First-principles data

When orthorhombic Rb2TeSe2 (1 1 0) [Cmc2_1] (6.3 Å slab) is calculated with N12-SX, the IP is 4.01 eV.
When tetragonal Sr2Pd5P2 [P4/mmm] is calculated with DFT (r2SCAN), the a-axis lattice constant is 4.263 Å and the cell length c is 8.880 Å.